DFT results

Calculations on a sheet of NaCN4H3O (Pmma) (2 layers) with HSE06+D3 yield a thickness between the outermost atoms of 10.60 Å and a mean interlayer distance of 5.648 Å. With r2SCAN, we obtain for the point defect V_Ti× in a sheet of Ti₂ZrMoTe₈ (24 atoms/cell) (remark: not the ground state) a thickness between the outermost atoms of 3.560 Å, an average outward breathing displacement of the defect's nearest neighbours of 0.025 Å and a largest displacement magnitude among host-lattice atoms of 0.126 Å. Calculations on Sc substituting for Zr (site 1 of 2) in a sheet of Zr4SnSe10 (12.5% Sc) with r2SCAN yield a thickness between the outermost atoms of 3.499 Å, a ⟨dNN⟩ (dopant site, 6-fold coordination) of 2.712 Å and a relative change in area per atom of -0.905 %. With PBEsol, we obtain for the point defect V_Co× in a sheet of CoCl₃ (32 atoms/cell) a thickness between the outermost atoms of 2.686 Å, an average outward breathing displacement of the defect's nearest neighbours of 0.104 Å and a largest displacement magnitude among host-lattice atoms of 0.142 Å. Calculations on the point defect Sc_Mo (site 4 of 5) in a sheet of Mo₅Se₈Te₂ (with 10% scandium) with PBEsol yield a thickness between the outermost atoms of 3.834 Å, a ⟨dNN⟩ (dopant site, 6-fold coordination) of 2.620 Å and a relative change in area per atom of 2.730 %. Calculations on the point defect Se_Te× in a sheet of Zr₂Se₃Te (36 atoms/cell) with r2SCAN yield a thickness between the outermost atoms of 3.419 Å, an average outward breathing displacement of the defect's nearest neighbours of -0.024 Å and a largest displacement magnitude among host-lattice atoms of 0.040 Å. Calculations on a neutral Mn-on-Cr antisite in a sheet of MnCr2O8 (33-atom cell) with r2SCAN yield a thickness between the outermost atoms of 6.388 Å, an average outward breathing displacement of the defect's nearest neighbours of -0.015 Å and a largest displacement magnitude among host-lattice atoms of 0.069 Å. Calculations on the point defect V_Sn× in a sheet of SnTiO₃ (30 atoms/cell) with PBEsol yield a thickness between the outermost atoms of 4.608 Å, an average outward breathing displacement of the defect's nearest neighbours of 0.162 Å and a largest displacement magnitude among host-lattice atoms of 1.367 Å. With r2SCAN, we obtain for a neutral Si vacancy (next to 2 Si and 2 Te) in a sheet of Si2Te (24-atom cell) a thickness between the outermost atoms of 7.395 Å, an average outward breathing displacement of the defect's nearest neighbours of -0.344 Å and a largest displacement magnitude among host-lattice atoms of 1.618 Å. Calculations on the point defect V_Rh× in a sheet of RhTeBr (36 atoms/cell) with PBEsol yield a thickness between the outermost atoms of 5.043 Å, an average outward breathing displacement of the defect's nearest neighbours of 0.029 Å and a largest displacement magnitude among host-lattice atoms of 0.183 Å. Calculations on the point defect V_Se× in a sheet of Ni₅GaSe₂ (32 atoms/cell) with r2SCAN yield a thickness between the outermost atoms of 6.444 Å, an average outward breathing displacement of the defect's nearest neighbours of -0.017 Å and a largest displacement magnitude among host-lattice atoms of 0.045 Å.